{"formula": "wurtzite AlN", "sg": "P63mc", "case": "Mg on Al's site next to Si on Al's site, charge +1, spin 1/2, about C1 symmetry, nucleus: Al with 4 N at 1.87 to 1.91 Å, 1.91 Å from the atom with the most spin", "xc": "DD-PBE0 on HSE06 geometries", "remark": "the isotropic part lacks core polarization", "isotropic ²⁷Al HFCC [MHz]": -25.1, "²⁷Al anisotropic hyperfine constant b (A∥ = a + 2b) [MHz]": 0.95}
{"formula": "gallium nitride (GaN)", "case": "substitutional Al impurity at the Ga site neighboring a substitutional Mn impurity at the Ga site, charge -1, spin 5/2, about C1 symmetry, nucleus: Al with 4 N at 1.85 to 1.91 Å, part of the defect, 3.18 Å from the atom with the most spin", "xc": "hybrid DFT (HSE06)", "remark": "the isotropic part lacks core polarization", "isotropic ²⁷Al HFCC [MHz]": 2.43, "²⁷Al anisotropic hyperfine constant b (A∥ = a + 2b) [MHz]": 0.57}
{"formula": "theta-aluminum oxide", "sg": "C2/m, monoclinic", "case": "substitutional Ga impurity at the Al site neighboring a substitutional Mg impurity at the Al site, charge +1, spin 1, on the Al site with 4 O at a mean 1.77 Å and the Al site with 6 O at a mean 1.93 Å, about C1 symmetry, nucleus: Al with 4 O at 1.73 to 1.83 Å, 3.56 Å from the atom with the most spin", "xc": "hybrid DFT (HSE06)", "remark": "the isotropic part lacks core polarization", "isotropic ²⁷Al HFCC [MHz]": -11.2, "²⁷Al anisotropic hyperfine constant b (A∥ = a + 2b) [MHz]": 0.62}
{"formula": "monoclinic hafnia", "sg": "P21/c, monoclinic", "case": "substitutional Al impurity at the Hf site neighboring a substitutional Al impurity at the Hf site, charge -1, spin 1/2, about C1 symmetry, nucleus: Al with 4 O at 1.84 to 1.88 Å, part of the defect, 2.62 Å from the atom with the most spin", "xc": "DD-PBE0 on HSE06 geometries", "remark": "this charge is never the stable one; the isotropic part lacks core polarization", "isotropic ²⁷Al HFCC [MHz]": -12.6, "²⁷Al anisotropic hyperfine constant b (A∥ = a + 2b) [MHz]": 0.34}
{"formula": "HZO (HfZrO4)", "sg": "Pc, monoclinic", "case": "substitutional Al impurity at the Zr site neighboring a substitutional Ga impurity at the Hf site, polar orthorhombic phase, Hf and Zr in alternate (001) planes, charge -1, spin 1/2, about C1 symmetry, nucleus: Al with 6 O at 1.92 to 2.00 Å, part of the defect, 1.95 Å from the atom with the most spin", "xc": "PBEsol on HSE06 geometries", "remark": "this charge is never the stable one; the isotropic part lacks core polarization", "isotropic ²⁷Al HFCC [MHz]": -23.1, "²⁷Al anisotropic hyperfine constant b (A∥ = a + 2b) [MHz]": 0.79}
{"formula": "h-boron nitride", "case": "substitutional Al impurity at the B site neighboring a substitutional C impurity at the B site, at the measured lattice, charge 0, spin 1/2, about C1 symmetry, nucleus: Al with 4 N at 1.75 to 2.09 Å, part of the defect, 2.72 Å from the atom with the most spin", "xc": "hybrid DFT (HSE06)", "remark": "the isotropic part lacks core polarization", "isotropic ²⁷Al HFCC [MHz]": 23.7, "²⁷Al anisotropic hyperfine constant b (A∥ = a + 2b) [MHz]": 2.60}
{"formula": "rutile tin dioxide", "case": "substitutional Al impurity at the Sn site neighboring a substitutional Al impurity at the Sn site, charge 0, spin 1, about C1 symmetry, nucleus: Al with 6 O at 1.84 to 2.12 Å, part of the defect, 2.12 Å from the atom with the most spin", "xc": "DD-PBE0 on HSE06 geometries", "remark": "the isotropic part lacks core polarization", "isotropic ²⁷Al HFCC [MHz]": -12.6, "²⁷Al anisotropic hyperfine constant b (A∥ = a + 2b) [MHz]": -0.43}